| Formula | Space group | System | Functional | Remark | Result |
|---|---|---|---|---|---|
| hexagonal Na3Ba3As2Bi | P-62m | (10-10) surface plane, 7.1 Å film | HISS+SOC | - | E_vac − E_VBM 2.23 eV |
| SrI2-type EuI2 | - | - | r2SCAN | - | theoretical bandgap energy 1.62 eV |
| Cr3Si-type Nb3Pt | - | Y dopant on a Nb site (YNb), 1 in 24 | PET-MAD-S 1.6 (machine-learned potential) | - | energy of substitution 0.71 eV |
| tetragonal Ru5Pt4 | I4/mmm | (110) surface plane, 11.5 Å film | optB88-vdW | doubtful: it includes the strain energy of another functional's geometry | γ_surf 2.45 J/m^2 |
| Ba2PbF6 | Immm | (100) surface, 8.6 Å film | LDA | doubtful: it includes the strain energy of another functional's geometry | γ_surf 0.62 J/m^2 |
| tetragonal NiCu8 | I4/mmm | - | HSE06 | - | DOS near EF (about ±0.2 eV) 0.217 states/eV per atom |
| kermesite (Sb2OS2) | P-1 | - | BLYP+D3 | - | theoretical bandgap energy 1.20 eV |
| rhombohedral Cd7STe6 | R3m | neutral Te vacancy defect (VTe) (site 3 of 6), 42-atom cell, from the pure elements | r2SCAN | - | energy of formation 2.74 eV |
| rhombohedral Pd2AuBi4 | R-3m | (10-11) surface plane, 7.8 Å film | LDA | - | workfunction 4.26 eV |
| orthorhombic Ta2NbWRu2 | Cmmm | neutral Nb antisite on the Ru site (NbRu), 24-atom cell | PBEsol | - | DOS near EF (about ±0.4 eV) 0.557 states/eV per atom |
| tetragonal Hf5VRu4 | P4/mmm | (110) surface plane, 4.5 Å film | HISS | not the ground state; doubtful | workfunction 3.92 eV |
| hexagonal GaAl5 | P-6m2 | (11-20) surface plane, 4.3 Å film | r2SCAN | - | γ_surf 0.95 J/m^2 |
| tetragonal Hf2Ru | P4/mmm | (110) surface plane, 9.1 Å film | HSE06 | - | DOS near EF (about ±0.2 eV) 0.492 states/eV per atom |
| monoclinic PtV2S6 | C2/m | two-dimensional structure, 1 layer | r2SCAN+D3(BJ) | - | workfunction 5.65 eV |
| Ru3Co6Cu5 | P3m1 | Ag substituting for Ru (site 2 of 3), 16.7% Ag | PBEsol | doubtful | lattice constant a 2.561 Å; c 28.64 Å; average distance from the dopant site to its 12 nearest neighbors 2.651 Å; lattice volume change on a per-atom basis 0.901 % |
| orthorhombic InSe | Pmmn | Pb dopant on an In site (PbIn) (6-fold site), 1 in 12 | HSE06 | doubtful: it includes the strain energy of another functional's geometry | energy of substitution 0.05 eV |
| tetragonal KLi2SbSe4 | I-42m | (100) surface plane, 10.5 Å film | GW (G₀W₀@r2SCAN) | - | theoretical minimum direct energy gap 3.879 eV |
| InNiSb | F-43m | neutral In vacancy, 24-atom cell, from the pure elements | MACE-MPA-0 (machine-learned potential) | - | energy of formation 0.55 eV |
| cubic Tl3TaS4 | I-43m | Mo dopant on a Ta site (MoTa), 1 in 4 | SevenNet-0 (machine-learned potential) | - | energy of substitution 1.51 eV |
| tetragonal Ca6ZnGa | I4/mmm | (100) surface plane, 10.5 Å film | PBEsol | doubtful | DOS near EF (about ±0.2 eV) 0.866 states/eV per atom |
| triclinic Ag2AlAsS4 | P1 | Sn dopant on an As site (SnAs), 1 in 4 | DSH | doubtful | theoretical largest energy gap near the Fermi level 0.846 eV; theoretical HOMO-LUMO energy gap ΔEHL 0.846 eV |
| monoclinic Li2MnF5 | C2/c | neutral Li vacancy defect (VLi), 32-atom cell, from the pure elements | AM05 | doubtful: it includes the strain energy of another functional's geometry | energy of formation 3.98 eV |
| NaCuF3 | Pnma | - | PBEsol | doubtful: it relaxed to a cell whose proportions differ from the given one's by over 8%; without LO-TO splitting | highest-frequency Γ mode without LO–TO splitting 426 cm-1 |
| TaFeB4 | P6/mmm | - | LDA | doubtful: it includes the strain energy of another functional's geometry | E_f -0.50 eV atom⁻¹ |
| BaBiBO4 | P-1 | neutral B vacancy, 28-atom cell | TM | doubtful | theoretical largest energy gap near the Fermi level 1.285 eV |
| rhombohedral Mn3Fe5 | R-3m | - | PBEsol+DMFT | not the ground state | maximum long-time d-shell magnetic moment in the paramagnetic phase 0.631 μB; largest instantaneous d-electron local moment 2.093 μB |
| orthorhombic PdSi | - | Ti dopant on a Pd site (TiPd), 1 in 16 | HISS | - | DOS near EF (about ±0.4 eV) 0.242 states/eV per atom |
| tetragonal Ca2MgAg4Al3 | P-4m2 | Ga dopant on a Mg site (GaMg), 1 in 4 | PBEsol | - | DOS near EF (about ±0.4 eV) 0.508 states/eV per atom |
| tetragonal Sc3Zn2Ga | P4/mmm | (110) surface plane, 7.0 Å film | HSEsol | - | theoretical bandgap energy 0.00 eV |
| tetragonal Li2BaAs2 | I4/mmm | neutral Li vacancy defect (VLi), 45-atom cell, from the pure elements | PBEsol | doubtful | energy of formation 1.34 eV |
| monoclinic Ag2Zn8Ga | C2/m | - | r2SCAN+rVV10 | - | cell volume per atom 14.9 Å³/atom |
| tetragonal Pd7BiTe2 | I4/mmm | (100) surface plane, 4.3 Å film | HSE06 | - | DOS near EF (about ±0.2 eV) 0.292 states/eV per atom |